Calculated properties

compound & symmetry & system & functional & result & lab value \\
\hline
Sc6Ru2In & Immm, no. 71 & - & DFT-r2SCAN & density 5.08 g/cm^3; energy relative to competing phases 34 meV atom⁻¹; cohesive energy (E_coh) 4.80 eV per atom; total DOS at the Fermi energy 0.77 per eV per atom & - \\
Ti7AlH2 & Fm-3m, no. 225 & - & DFT-r2SCAN & density 4.38 g/cm^3; cohesive energy (E_coh) 4.33 eV per atom; total DOS at the Fermi energy 1.09 per eV per atom & - \\
Fe2Ni2SiP & P21/m, no. 11 & - & DFT-r2SCAN & density 7.04 g/cm^3; energy relative to competing phases 148 meV atom⁻¹; cohesive energy (E_coh) 4.73 eV per atom; total DOS at the Fermi energy 0.54 per eV per atom & - \\
NaCu2GeTe4 & I-42m, no. 121 & - & DFT-r2SCAN & density 5.19 g/cm^3; energy relative to competing phases 81 meV atom⁻¹; cohesive energy (E_coh) 2.97 eV per atom; total DOS at the Fermi energy 0.96 per eV per atom & - \\
Eu2MgZn & Fm-3m, no. 225 & - & DFT-PBE & density 5.65 g/cm^3; energy relative to competing phases 36 meV atom⁻¹; cohesive energy (E_coh) 1.79 eV per atom; total DOS at the Fermi energy 0.85 per eV per atom & - \\
Li2PtSe2 & C2/m, no. 12 & - & r2SCAN+rVV10 & density 6.62 g/cm^3; cohesive energy (E_coh) 3.90 eV per atom & - \\
NaPrPb6 & P63/mmc, no. 194 & - & DFT-r2SCAN & density 9.84 g/cm^3; total DOS at the Fermi energy 0.501 per eV per atom & - \\
SrAgAs & P63/mmc, no. 194 & - & DFT-PBE & density 5.87 g/cm^3; energy relative to competing phases -75 meV atom⁻¹; cohesive energy (E_coh) 3.17 eV per atom; total DOS at the Fermi energy 0.01 per eV per atom & - \\
ScICl & C2/m, no. 12 & - & r2SCAN+rVV10 & density 4.11 g/cm^3; energy relative to competing phases 1 meV atom⁻¹; cohesive energy (E_coh) 4.12 eV per atom & - \\
ZrCoB4 & Cmmm, no. 65 & - & DFT-r2SCAN & density 6.13 g/cm^3; energy relative to competing phases -10 meV atom⁻¹; cohesive energy (E_coh) 6.50 eV per atom; total DOS at the Fermi energy 0.32 per eV per atom & - \\
TlAuSe2 & Pmmm, no. 47 & - & HSEsol & density 8.44 g/cm^3 & - \\
monoclinic Ag2CO3 & - & - & optB86b-vdW & density 6.10 g/cm^3; energy relative to competing phases -54 meV atom⁻¹ & density 6.077 g/cm³ (monoclinic, 293 K) \\
RbKI2 & R-3m, no. 166 & - & r2SCAN+rVV10 & density 3.43 g/cm^3; energy relative to competing phases 1 meV atom⁻¹; cohesive energy (E_coh) 2.87 eV per atom & - \\
ZrTa2Os3Si3 & Ima2 & - & DFT-PBE & density 13.38 g/cm^3; energy relative to competing phases -15 meV atom⁻¹; cohesive energy (E_coh) 7.48 eV per atom; total DOS at the Fermi energy 0.50 per eV per atom & - \\
La2Rh2Bi & P63/mmc, no. 194 & - & DFT-r2SCAN & density 8.33 g/cm^3; cohesive energy (E_coh) 4.97 eV per atom; total DOS at the Fermi energy 1.097 per eV per atom & - \\
CuNi3O4 & Cmmm, no. 65 & - & DFT-r2SCAN & density 6.88 g/cm^3; energy relative to competing phases 40 meV atom⁻¹; cohesive energy (E_coh) 4.68 eV per atom & - \\
rocksalt BaO & Fm-3m, no. 225 & - & r2SCAN+rVV10 & density 6.06 g/cm^3; cohesive energy (E_coh) 5.37 eV per atom & density 5.992 g/cm³ (rock salt, 298 K, X-ray density), cohesive energy 235 kcal/mol, or 5.1 eV per atom (six-coordinate structure) \\
KSrRu4As4 & P4/mmm, no. 123 & - & DFT-r2SCAN & density 6.65 g/cm^3; energy relative to competing phases -6 meV atom⁻¹; cohesive energy (E_coh) 4.56 eV per atom; total DOS at the Fermi energy 0.37 per eV per atom & - \\
CoFe5O8 & F-43m & - & r2SCAN+U & density 5.09 g/cm^3; energy relative to competing phases 13 meV atom⁻¹ & - \\
Na2PdCl6 & R-3, no. 148 & - & DFT-r2SCAN & density 2.79 g/cm^3; energy relative to competing phases 8 meV atom⁻¹; cohesive energy (E_coh) 2.82 eV per atom & - \\
YSc2B6 & P6/mmm & - & DFT-r2SCAN & density 4.20 g/cm^3; energy relative to competing phases 13 meV atom⁻¹; cohesive energy (E_coh) 6.28 eV per atom; total DOS at the Fermi energy 0.28 per eV per atom & - \\
CrReO4F2 & P1, no. 1 & - & r2SCAN+U & density 5.69 g/cm^3 & - \\
NaIrIn4 & Cmme, no. 67 & treated as non-magnetic & DFT-r2SCAN & density 7.82 g/cm^3; cohesive energy (E_coh) 3.10 eV per atom; total DOS at the Fermi energy 0.395 per eV per atom & - \\
Ca2Mo3O8 & P63mc & - & r2SCAN+U & density 5.03 g/cm^3; energy relative to competing phases 135 meV atom⁻¹ & - \\